Computed values

At the r2SCAN meta-GGA level, Sn₄RuMg (space group I4/mcm) shows a formation energy of -0.2 eV per atom.